crystal, symmetry, system, method, remark, surface energy σ [J/m²], measured
bcc elemental iron, Im-3m, "(111) slab, thickness t = 14.6 Å", DFT-PBE, doubtful: it includes the strain energy of another functional's geometry, 2.81, "Fe (bcc, Im-3m): mean surface energy 2.1 J/m²"
cubic cadmium difluoride, -, "(110) slab, thickness t = 5.8 Å", DFT-PBE, -, 0.53, -
gold, I4/mmm, "(100) slab, thickness t = 8.5 Å", EAM (force field), -, 1.48, Au (Fm-3m): mean surface energy 1.37 J/m² (in ultra high vacuum or helium)
PdNiSi₂, P2₁, "(100) slab, thickness t = 13.4 Å", DFT-PBEsol, -, 1.08, -
RuPdGe₂, P2₁, "(100) slab, thickness t = 14.5 Å", DFT-PBE, doubtful: it includes the strain energy of another functional's geometry, 0.78, -
titanium orthosilicate, Cmmm, "(100) slab, thickness t = 6.2 Å", DFT-PBEsol, -, 0.58, -
W3Ge2Si4, C2/m, "(010) surface, 9.2 Å film", DFT (r2SCAN), doubtful: it includes the strain energy of another functional's geometry, 2.17, -
Ti₃Ta₃Ru₄Cu₂, P-3m1, "(10-10) slab, thickness t = 11.4 Å", DFT-PBE, -, 2.32, -
rock-salt indium mononitride, Fm-3m, "(001) slab, thickness t = 9.3 Å", DFT (r2SCAN), doubtful: it includes the strain energy of another functional's geometry, 0.98, -
InAlO3, R3c, "(11-20) surface, 7.7 Å film", PET-OMat-S (machine-learned potential), -, 1.16, -
MoGeSi, Pmn2₁, "(100) slab, thickness t = 6.8 Å", PET-OMat-S (machine-learned potential), -, 1.86, -
wurtzite magnesium selenide, -, "(10-10) slab, thickness t = 11.0 Å", DFT-PBEsol, -, 0.46, -
GeSiO4, C2221, "(110) surface, 5.1 Å film", vdW-DF-cx, doubtful: it includes the strain energy of another functional's geometry, 0.65, -
Ga6P3Sb2As, C2, "(100) surface, 18.4 Å film", r²SCAN+SOC, doubtful: it includes the strain energy of another functional's geometry, 0.62, -
TiHfCN, P4/mmm, "(110) surface, 11.1 Å film", DFT-PBE, -, 1.45, -
cuprite dicopper oxide, -, "(111) slab, thickness t = 9.7 Å", DFT (LDA), doubtful: it includes the strain energy of another functional's geometry, 1.11, -
RuCoGeSi, P2₁, "(100) slab, thickness t = 9.3 Å", DFT (r2SCAN), doubtful: it includes the strain energy of another functional's geometry, 1.86, -
niobium monophosphide, I4₁md, "(110) slab, thickness t = 7.1 Å", rev-vdW-DF2, doubtful: it includes the strain energy of another functional's geometry, 2.46, -
TiTaC₂, R-3m, "(10-10) slab, thickness t = 5.4 Å", DFT-PBEsol, -, 4.17, -
CuPt-ordered InP₀.₅As₀.₅, -, "(11-20) slab, thickness t = 6.4 Å", DFT-PBE, -, 0.55, -
MoCrB₂, I4₁md, "(110) slab, thickness t = 6.4 Å", SevenNet-0 (machine-learned potential), -, 2.49, -
MgCdTe2, P3m1, "(11-20) surface, 4.6 Å film", PET-OMat-S (machine-learned potential), -, 0.20, -
dinickel boride, I4/mcm, "(101) slab, thickness t = 4.9 Å", DFT-PBE, -, 2.21, -
aluminium arsenide, -, "(110) slab, thickness t = 12.2 Å", PET-MAD-S 1.6 (machine-learned potential), -, 0.84, -
W₂MoSi₆, C222, "(001) slab, thickness t = 13.2 Å", DFT-PBEsol, -, 2.25, -
KNdO₂, R-3m, "(11-20) slab, thickness t = 7.2 Å", MACE-MPA-0 (machine-learned potential), -, 0.85, -
InBP₂, P3m1, "(11-20) slab, thickness t = 5.5 Å", PET-MAD-S 1.6 (machine-learned potential), -, 0.36, -
tetragonal platinous sulfide, -, "(101) slab, thickness t = 9.0 Å", DFT (r2SCAN), -, 0.94, -
Ni3Ga, Pm-3m, "(111) surface, 4.1 Å film", DFT-PBEsol, -, 1.96, -
hexagonal WC, P-6m2, "(11-20) surface, 8.8 Å film", DFT-PBE, -, 3.79, WC (P-6m2): mean surface energy 2.8 J/m²
PtCu5, Cmmm, "(010) surface, 5.4 Å film", DFT-PBEsol, -, 1.88, -
Al3Ag, Pm-3m, "(111) surface, 4.7 Å film", revPBE, doubtful: it includes the strain energy of another functional's geometry, 0.54, -